Simulation summary

Compound; System; Method; Remark; Result
OH-terminated α-cristobalite SiO₂(101) bearing 4.9 single Si–OH groups per square nanometer; "C atom (bonded to 3 H and C; one of 6 alike) of intact adsorbed Al(OiPr)3, surface coverage 0.61 nm⁻²"; PBEsol ΔSCF on r²SCAN+rVV10 geometries; its lab check passed, but had no case like this; core-level C 1s binding energy (from the vacuum level of the adsorbate-free surface, calibrated to one measured line) 289.77 eV
clean TiN(100); "reaction Ru(tmm)(CO)3 → Ru(tmm)(CO)2* + CO* (Ru(tmm)(CO)3 = tricarbonyl(trimethylenemethane)ruthenium) at a full inhibitor layer of butylphosphonic acid (bound by BuPO3H2 → PC4H10O3* + ½ H2; 5.6 per nm²), simulation cell cross-section 1.78 nm²"; r²SCAN+rVV10; "not checked against measurements; a surface atom is drawn up, over an unknown barrier; from a constrained structure, not a true saddle; its electronic state is in doubt"; "transition-state energy (relative to the separated reactants) 10.13 eV; activation barrier (from the adsorbed state) 10.49 eV; shift of the transition-state energy by the inhibitor (inhibited less uninhibited surface, each at its best site) 10.90 eV"
abstraction reaction BBr₃ + CH₃ → BBr₂ + CH₃Br in the gas phase; -; ωB97M-V//ωB97X-D3(BJ); "this method missed its lab check on activation energies; the saddle lies below the separated products"; activation enthalpy at 298 K (from separated reactants, doublet path) 114.5 kJ/mol
interstitial N at the Σ3 (112)[1-10] symmetric tilt grain boundary in L12 Al3Sc; 1.22 solute atoms/nm²; LAK + Landauer transport; "the same calculation in r2SCAN missed its lab check on pure metals' clean boundaries; may not be converged"; "specific resistance added to the clean boundary's 0.21 fΩ m²; specific resistance 1.98 fΩ m²; mean electron reflection probability 52.6 %; Landauer conductance per area 0.2657 ×10¹⁵ S/m²"
an adlayer of CH3C on Co/Si-terminated CoSi(100); 1.17 nm² cell; r²SCAN+rVV10//rev-vdW-DF2; "not checked against measurements; the surface itself rearranges; lies above a mixture of thinner and denser layers in rev-vdW-DF2; the slab's lower magnetic state isn't used"; mean formation energy per adsorbate (9.4 per nm², against CH4(g) and H2(g)) 2.71 eV
non-crystalline In–Ga–Zn oxide with [In]:[Ga]:[Zn] = 1:2:1; "Zn atom (neighbours O at 1.91, 1.91 and 1.92 Å; nearest metal Zn at 3.08 Å; 2.05 Å from the defect) at an O vacancy (charge +1; the missing O was bonded to 2 In, 1 Ga and 1 Zn; nearest metals Zn at 2.1 Å, In at 2.2 Å, In at 2.3 Å, Ga at 2.5 Å and In at 3.3 Å)"; r²SCAN; "a learned potential made the glass; this form is never the stable one in HSE06"; "net s spin on the atom (in its PAW sphere) 0.029 electrons; net p spin on the atom (in its PAW sphere) 0.034 electrons; net d spin on the atom (in its PAW sphere) 0.010 electrons"
Ru(0001) whose terrace holds 1.0 Cl atoms per nm²; etch step *RuCl + *Cl → RuCl2(g) (the Ru is an adatom, and takes Cl from the terrace), 1.01 nm^2 surface supercell; rev-vdW-DF2//r²SCAN+rVV10; "not checked against measurements; the open-shell product is less sure"; "reaction energy (to the separated products) 5.50 eV; desorption energy of the gaseous product 5.28 eV"
gas-phase reaction Ge(OtBu)4 + HF → GeF(OtBu)3 + tBuOH; -; transition-state theory on PBE0-D3(BJ); "not checked against measurements; the barrier from the reactants' complex may be much higher"; "log10 of the rate per molecule in s⁻¹ under 100 Pa of the co-reactant (200 °C) -1.8; log10 of the rate per molecule in s⁻¹ under 100 Pa of the co-reactant (300 °C) -1.1; log10 of the rate per molecule in s⁻¹ under 100 Pa of the co-reactant (400 °C) -0.5"
the gas-phase protolysis Pt(CH3)3Cp + CH3OH → Pt(CH3O)(CH3)2Cp + CH4; -; ωB97X-D3(BJ); -; "reaction entropy at 298 K and 1 bar -43.0 J/(mol K); zero-point contribution to the reaction enthalpy -3.6 kJ/mol"
the gas-phase dissociation Ni(acac)2⁺ → Ni(acac)⁺ + acac; acac: acetylacetonato; ωB97M-V//ωB97X-D3(BJ); "not checked against measurements; a ground state's spin is unsure; spin-contaminated"; dissociation energy at 0 K 3.13 eV
unsupported 8-cation-layer ZrO₂ (100) slab cleaved from the tetragonal P42/nmc phase; Miller indices based on a 3.6 × 3.6 × 5.2 Å unit cell, each surface carrying 3 extra O in peroxide form per 37 Å² cell; LDA on r²SCAN+rVV10 geometries; "not checked against measurements; it may have no barrier to the lower form; only metastable"; "surface energy (mean of both faces, relative to the crystal and free O2 at 0 K) 1.78 J/m²; energy relative to the bulk monoclinic (P21/c) phase and free O2 at 0 K 573.3 meV per cation; magnitude of the difference between its faces' vacuum levels 0.00 eV"
the gas-phase dissociative electron attachment e⁻ + RuOI2 → RuI2 + O⁻; -; PBE0-D3(BJ)//ωB97X-D3(BJ); "not checked against measurements; a ground state's spin is unsure"; thermochemical threshold energy at 0 K 2.85 eV